Simulation summary

According to HSE06 on r²SCAN geometries, a Zn atom (bonded to 4 O; 3.45 Å from the defect) at an O vacancy (charge +2; the missing O was bonded to 2 In and 2 Zn; nearest metals In at 2.4 Å, In at 2.4 Å, Zn at 2.6 Å, Zn at 3.4 Å and Zn at 3.5 Å) in amorphous phase of In-Ga-Zn-O with 2:1:3 cation stoichiometry (remark: such values missed their lab check; a learned potential made the glass) has a quadrupole coupling C_Q of ⁶⁷Zn of 28.7 MHz.
According to rev-vdW-DF2, the reaction CH3CH2CCH* → CH3CH2CC* + H* on Co/Si-terminated CoSi2(110) (remark: not checked against measurements) has a reaction energy (each species adsorbed separately) of 0.93 eV.
According to optB86b-vdW on r²SCAN geometries, interstitial Sn in vanadium nitride V$_2$N (space group P$\bar{3}$1m) (remark: not checked against measurements) has a solution energy (against bulk Sn) of 7.12 eV.
At the optB88-vdW//rev-vdW-DF2 level, the reaction Ni(EtCp)2(g) + 2 SiH4(g) → NiSi2(s) + 2 cyclo[C(CHCH3)CHCHCHCH](g) + 5 H2(g) (remark: this method missed its lab check, putting depositions too far uphill) shows an electronic reaction energy of 0.26 eV, a reaction free energy with each gas at 1 bar (200 °C) of -2.47 eV, a reaction free energy with each gas at 1 bar (300 °C) of -2.95 eV and a reaction free energy with each gas at 1 bar (400 °C) of -3.45 eV.
According to RPBE, the Mn-for-Sc substitution at the coincidence-type interphase boundary between (111)-oriented Al$_3$Sc and (0001)-oriented Ti (one solute atom per 0.87 nm², matched at 1:4 surface cells, rotated by 0°, Ti strained by -1.6% and -1.6%) (remark: the same calculation in r2SCAN missed its lab check; an idealized interface, with no sites tried inside the Ti; the conductor would break within itself first) has a Rice-Wang change in the work of separation per solute atom (negative if embrittling) (solute on the Al3Sc fracture surface) of 0.37 eV.
At the PBEsol on HSE06 geometries level, N on O's site next to N on O's site in cubic Y2O3 (space group Ia-3) (charge +1, spin 1/2, about C2 symmetry, nucleus: Y with 4 O at 2.25 Å and 2 N at 2.27 Å, 2.27 Å from the atom with the most spin) shows a net spin on the atom (in its Voronoi cell) of 0.003 electrons.
At the harmonic transition-state theory on r²SCAN+rVV10//rev-vdW-DF2 level, the reaction SiH3Cl* → SiH2Cl* + H* on Si-terminated TaSi2(10-12) precovered with 9.2 Cl per nm² (1.53 nm² cell) (remark: the same calculation in rev-vdW-DF2 missed its lab check on clean surfaces' barriers; the surface itself rearranges; the layer rearranges into a lower form than its reference; the layer has a lower arrangement that the search missed; the barrier may be too high, as the path starts above the reactants' lowest state; counts from the reactant's rearranged layer; the top may be too high, as its layer is in a higher form than the reactant's; may include a further rebuilding of the surface; the layer is metastable) shows a log10 of the forward rate constant in s⁻¹ (200 °C) of -5.8, a log10 of the forward rate constant in s⁻¹ (300 °C) of -2.8 and a log10 of the forward rate constant in s⁻¹ (400 °C) of -0.7.
At the HSE level, N replacing O adjacent to Ca replacing Hf in m-HfO$_2$ (charge +1, spin 1, on the O site with 3 Hf at a mean 2.08 Å, about C1 symmetry, nucleus: Hf with 7 O at 2.03 to 2.36 Å, 3.13 Å from the atom with the most spin) (remark: the isotropic part lacks core polarization) shows a principal ¹⁷⁷Hf hyperfine value (smallest in size) of 10.7 MHz, a principal ¹⁷⁷Hf hyperfine value (middle in size) of 10.9 MHz and a principal ¹⁷⁷Hf hyperfine value (largest in size) of 15.8 MHz.